[HSE06 on r²SCAN geometries] a-InGaZnO₄ model prepared by cooling at 3 K/ps, In atom (bonded to 4 O and 1 H; to 4 O without the defect; 1.85 Å from the defect) at an O vacancy holding one H (charge -1; as H on metal; the missing O was bonded to 2 Ga and 1 Zn; nearest metals Zn at 1.4 Å, Ga at 1.4 Å, Ga at 2.0 Å, Zn at 3.4 Å and Zn at 3.7 Å) (remark: such values missed their lab check, which had only other elements; a learned potential made the glass; it may ionize in a larger cell; metals trap two of the electrons, and in HSE06 such forms are almost never as stable as charge +1): quadrupole coupling C_Q of ¹¹⁵In = 321 MHz